Within r2SCAN, CuFe2S2Se2Tl (P2) is found to have a bulk modulus of 25 GPa. GaAlO<sub>3</sub> (R-3) was studied in r2SCAN, where its formation energy equals -2.68 eV/atom. NaScGe2S6 (C2/c) was studied in r²SCAN+rVV10, where its formation energy equals -1.00 eV/atom. Within r2SCAN, ScMg<sub>2</sub>Si<sub>2</sub> (P4/mbm) is found to have a volume of 18.9 Å³/atom.